DFT results

Q: What does r²SCAN+rVV10 give for BiMnSn2Se5 [Cmc21]?
A: The N(E_F) including spin-orbit coupling is 0.33 per eV per atom.

Task: estimate the r²SCAN+rVV10 result for BaTbAgTe3 [Cmcm].
Answer: a-axis electron effective mass 0.31 m0, conduction-band effective mass along b 0.94 m0 and c-axis electron effective mass 0.96 m0

Task: estimate the r2SCAN result for Li₃Sc₂PuS₆ [No. 12].
Answer: net magnetization 0.00 Bohr magnetons per atom

Task: estimate the r2SCAN result for Ba₃Pd₂In₉ [No. 71].
Answer: electric field gradient V_zz at Pd 3.61 ×10²¹ V/m², asymmetry parameter η of the Pd EFG tensor 0.41, absolute value of the nuclear quadrupole coupling constant of palladium 57.6 MHz and highest NQR transition frequency for Pd 16.8 MHz

Task: estimate the r²SCAN+rVV10 result for SrMnGaP [No. 129].
Answer: ρλ along the worst axis 189 ×10⁻¹⁶ Ω m²

Q: What does r2SCAN give for BiGa₂RuO₈ [No. 65]?
A: The electron effective mass is 5.70 m0.

Q: What does r2SCAN give for Ti₂SiAs₃ [No. 115]?
A: The free-carrier plasma frequency is 3.49 eV, the root mean square (RMS) electron velocity on the Fermi surface is 5.07 ×10⁵ m/s, the ρλ is 21.3 ×10⁻¹⁶ Ω m², the min. plasma freq. is 1.72 eV, the max. plasma freq. is 4.10 eV and the resistivity–mean free path product along the best axis is 15.6 ×10⁻¹⁶ Ω m².

Q: What does r2SCAN give for Pt2Sb [Aea2]?
A: The N(E_F) including spin-orbit coupling is 0.47 per eV per atom.

Task: estimate the r²SCAN+U result for CaAg₂CuF₆ [No. 14].
Answer: first-neighbor distance r(Cu–F) 1.93 Å, first-neighbor distance r(Ca–F) 2.22 Å and first-neighbor distance r(Ag–F) 2.36 Å

Q: What does r2SCAN give for Sc2NS [P63/mmc]?
A: The partial DOS of Sc 3d states at E_F per eV and Sc atom is 0.74, the partial DOS of N 2p states at E_F per eV and N atom is 0.047 and the partial DOS of S 3p states at E_F per eV and S atom is 0.056.

Q: What does r2SCAN give for FeCo₂Pt [No. 119]?
A: The Re(ε) at 633 nm is -6.1 and the imaginary part of the dielectric function at 633 nm is 26.

Q: What does r2SCAN give for Co₄Ga [No. 87] (remark: metallic, and in good metals electrons carry most of the heat)?
A: The Wiedemann–Franz estimate of the electron thermal conductivity in PBEsol at 300 K is 98 W/(m·K), the bulk-to-shear modulus ratio is 2.67, the longitudinal acoustic velocity is 5.58 km s⁻¹, the transverse sound velocity is 2.79 km s⁻¹, the v_m is 3.13 km s⁻¹, the Debye temperature θ_D is 414 K and the amorphous limit of the lattice thermal conductivity is 1.2 W/(m·K).

Task: estimate the r2SCAN result for Ti4TaB6 [Cmmm].
Answer: number of electrons in occupied 3d states per Ti atom 2.8, Ti 3d-band center vs. E_F (occupied states) -1.85 eV, number of electrons in occupied 5d states per Ta atom 3.9, Ta 5d-band center vs. E_F (occupied states) -4.24 eV, number of electrons in occupied 2p states per B atom 2.6 and B 2p-band center vs. E_F (occupied states) -4.25 eV

Q: What does r²SCAN + SOC give for Ti₂Fe₂IrPdAl₂ [No. 115]?
A: The orbital moment μ_L of Ir with magnetisation parallel to [110] is 0.005 μ_B, the orbital moment μ_L of Pd with magnetisation parallel to [110] is 0.002 μ_B, the μ_orb of Ir (spins ∥ c) is 0.003 μ_B and the μ_orb of Pd (spins ∥ c) is 0.001 μ_B.

Task: estimate the r2SCAN result for NbPd₄In [No. 12].
Answer: C_abs/V of a small sphere in water (400–700 nm) 11 μm²/μm³ and C_abs/V of a small sphere in water (700–1350 nm) 5.0 μm²/μm³

Q: What does r²SCAN+rVV10 give for K2Au2ThTe4 [C2/m]?
A: The energy above hull (E_hull) is 27 meV/atom, the atomization energy per atom is 3.85 eV atom⁻¹, the D_calc is 6.92 g/cm3 and the heat of formation with spin-orbit effects included is -0.971 eV atom⁻¹.

Task: estimate the r2SCAN result for FeCo3 [I4/mmm].
Answer: bare intraband plasma frequency ħω_p 7.01 eV, minimum unscreened plasma energy over polarizations 6.79 eV, lowest plasmon frequency 12.23 eV, localized surface plasmon resonance quality factor −ε_1/ε_2 at 633 nm 0.41, absorptance averaged over the solar spectrum in the opaque limit 32 % and luminous transmittance of a 10 nm thick film 20 %

Q: What does r²SCAN+rVV10 give for Li₂Ba₃Cd₂As₄ [No. 164]?
A: The atomic volume is 27.0 Å^3/atom.

Task: estimate the r2SCAN result for ScCuAg₂ [No. 119].
Answer: density of states at the Fermi level 0.40 per eV per atom

Task: estimate the r²SCAN+rVV10 result for gallium(II) sulfide (GaS) [No. 160].
Answer: electron effective mass 0.48 m0

Task: estimate the r²SCAN+rVV10 result for Ge₃AsTe₆ [No. 11].
Answer: elastic constant C46 5.6 GPa

Q: What does r²SCAN+U give for EuGa₂ [No. 191]?
A: The Curie–Weiss θ is 3.5 K.

Q: What does r2SCAN give for Sc₅Ru₄Pt [No. 123]?
A: The partial DOS of Sc 3d states at E_F per eV and Sc atom is 0.37, the partial DOS of Ru 4d states at E_F per eV and Ru atom is 0.43 and the partial DOS of Pt 5d states at E_F per eV and Pt atom is 0.14.

Q: What does r²SCAN+U shifted to the HSE06 gap give for MgCrP₄O₁₂ [No. 15]?
A: The refractive index for 589 nm light polarised at an angle of 42° to the a-axis is 1.58, the refractive index at 589 nm for light polarized along b is 1.59 and the refractive index (589 nm, 12° from c) is 1.61.